Q: What does DFT (LDA) give for Ir1 Ru3 (100) (space group #59) (8.5 Å film)?
A: The density of states N(E) averaged over approximately E_F ± 0.2 eV is 1.139 states/eV per atom.

Task: estimate the DFT-HSE06 result for Pt3Pd2Cu (space group P-3m1).
Answer: density of states N(E) averaged over approximately E_F ± 0.2 eV 0.951 states/eV per atom

Task: estimate the r2SCAN+rVV10 result for Co1 Si1 (100) (space group #62) (5.3 Å film).
Answer: density of states N(E) averaged over approximately E_F ± 0.2 eV 0.460 states/eV per atom, electron spin polarization in an energy window around E_F -30.95 % and largest local magnetic moment (spin contribution) 1.288 Bohr magnetons

Q: What does DFT-PBEsol give for Cu1 Rh1 Ti1 (110) (space group #107) (11.1 Å film)?
A: The density of states N(E) averaged over approximately E_F ± 0.2 eV is 0.767 states/eV per atom.

Task: estimate the DFT-HSE06 result for a (100) film of Ta2WB2 (about 12 Å thick (on the ordered crystal's own axes)).
Answer: density of states N(E) averaged over approximately E_F ± 0.2 eV 0.321 states/eV per atom

Q: What does DFT-PBEsol give for C1 Si5 Sn2 (010) (space group #8) (7.7 Å film)?
A: The density of states N(E) averaged over approximately E_F ± 0.2 eV is 0.231 states/eV per atom.

Q: What does optB88-vdW give for the (110) surface of La5PSe4 (space group I4/mmm) (9.0 Å film)?
A: The density of states N(E) averaged over approximately E_F ± 0.2 eV is 0.459 states/eV per atom.

Q: What does optB88-vdW give for Au1 Ca4 N2 Sn1 (010) (space group #38) (5.2 Å film)?
A: The density of states N(E) averaged over approximately E_F ± 0.2 eV is 0.406 states/eV per atom.

Task: estimate the r2SCAN+SOC result for Nb6 Pd1 V1 (100) (space group #139) (9.1 Å film).
Answer: density of states N(E) averaged over approximately E_F ± 0.2 eV 1.031 states/eV per atom

Task: estimate the DFT-PBEsol result for the (110) surface of TaNbMoMn (space group P4mm) (8.8 Å film).
Answer: density of states N(E) averaged over approximately E_F ± 0.2 eV 0.939 states/eV per atom

Q: What does optB88-vdW give for Sc2 Zn1 Zr1 (110) (space group #123) (6.8 Å film)?
A: The density of states N(E) averaged over approximately E_F ± 0.2 eV is 1.572 states/eV per atom.

Q: What does DFT-PBEsol give for Au1 Ni2 Pt1 Sc4 (11-20) (space group #166) (6.8 Å film)?
A: The density of states N(E) averaged over approximately E_F ± 0.2 eV is 0.653 states/eV per atom.

Task: estimate the HISS+SOC result for WMoPt4 (space group P4/mmm).
Answer: density of states N(E) averaged over approximately E_F ± 0.2 eV 0.484 states/eV per atom

Task: estimate the r2SCAN+SOC result for the (11-20) surface of V4AuAsN2 (space group P-6m2) (6.0 Å film).
Answer: density of states N(E) averaged over approximately E_F ± 0.2 eV 0.714 states/eV per atom

Task: estimate the DFT (LDA) result for Co2 Ni1 Ru3 (11-20) (space group #156) (3.9 Å film).
Answer: density of states N(E) averaged over approximately E_F ± 0.2 eV 1.463 states/eV per atom, electron spin polarization in an energy window around E_F -23.14 % and largest local magnetic moment (spin contribution) 1.875 Bohr magnetons

Q: What does DFT-PBEsol give for Fe1 Ga1 Rh1 Zr1 (space group #216)?
A: The density of states N(E) averaged over approximately E_F ± 0.2 eV is 0.159 states/eV per atom, the average Fermi velocity is 2.894 10⁵ m/s, the shear modulus (VRH average) is 90.73 GPa, the aggregate Young's modulus Y (VRH) is 236.2 GPa, the elastic stiffness c11 is 313.4 GPa and the elastic stiffness c12 is 141.3 GPa.

Q: What does WC give for a thin (0001)-oriented layer of Sc3 Zr1 (about 8 Å thick)?
A: The density of states N(E) averaged over approximately E_F ± 0.2 eV is 1.754 states/eV per atom.

Q: What does HSEsol give for a thin (110)-oriented layer of Al5 Cu1 (about 9 Å thick ({111} on the underlying cubic axes), with Ga for the outermost Al)?
A: The density of states N(E) averaged over approximately E_F ± 0.2 eV is 0.330 states/eV per atom.

Q: What does BEEF-vdW give for a thin (110)-oriented layer of Au1 Mg1 Pd1 Zn1 (about 13 Å thick)?
A: The density of states N(E) averaged over approximately E_F ± 0.2 eV is 0.393 states/eV per atom.

Q: What does DFT (LDA) give for the (010) surface of Ba2IrPdIn4 (space group Amm2) (9.0 Å film)?
A: The density of states N(E) averaged over approximately E_F ± 0.2 eV is 0.528 states/eV per atom.

Task: estimate the DFT-r2SCAN result for the (001) surface of Pd6NiIn5 (space group Immm) (6.5 Å film).
Answer: density of states N(E) averaged over approximately E_F ± 0.2 eV 0.461 states/eV per atom

Task: estimate the DFT-r2SCAN result for Ir8 Ru1 (110) (space group #139) (5.7 Å film) (remark: doubtful).
Answer: density of states N(E) averaged over approximately E_F ± 0.2 eV 1.196 states/eV per atom

Task: estimate the rVV10 result for the (100) surface of NpNi2Ge2 (space group I4/mmm) (6.0 Å film) (remark: not the ground state).
Answer: density of states N(E) averaged over approximately E_F ± 0.2 eV 1.095 states/eV per atom, electron spin polarization in an energy window around E_F 36.25 % and largest local magnetic moment (spin contribution) 3.892 Bohr magnetons

Q: What does GAM give for a thin (110)-oriented layer of Ir1 Ta1 Ti2 (about 9 Å thick)?
A: The density of states N(E) averaged over approximately E_F ± 0.2 eV is 0.969 states/eV per atom.

Q: What does OFR2 give for Cd1 Sb2 (space group #164)?
A: The density of states N(E) averaged over approximately E_F ± 0.2 eV is 0.423 states/eV per atom.

Task: estimate the rVV10 result for Ni1 Sc3 Zn2 (space group #65).
Answer: density of states N(E) averaged over approximately E_F ± 0.2 eV 0.745 states/eV per atom

Task: estimate the mTASK result for an ultrathin sheet of Re1 Se4 W1 (space group #59) (2 layers).
Answer: density of states N(E) averaged over approximately E_F ± 0.2 eV 0.415 states/eV per atom

Task: estimate the r2SCAN+SOC result for Cu1 Ge2 Pt3 Sc3 (space group #189).
Answer: density of states N(E) averaged over approximately E_F ± 0.2 eV 0.483 states/eV per atom

Task: estimate the DFT-HSE06 result for ordered Mg0.8Zn0.2Cu (110) (space group #123) (8.7 Å film).
Answer: density of states N(E) averaged over approximately E_F ± 0.2 eV 0.315 states/eV per atom

Task: estimate the DFT-PBEsol result for Al1 Cu1 Pt1 Ti1 (110) (space group #216) (10.8 Å film).
Answer: density of states N(E) averaged over approximately E_F ± 0.2 eV 0.562 states/eV per atom

Q: What does HISS give for Mo1 Ru7 (11-20) (space group #187) (6.8 Å film)?
A: The density of states N(E) averaged over approximately E_F ± 0.2 eV is 0.803 states/eV per atom.

Task: estimate the HSE03 result for Cu1 Nb2 Si2 (100) (space group #71) (12.8 Å film).
Answer: density of states N(E) averaged over approximately E_F ± 0.2 eV 0.351 states/eV per atom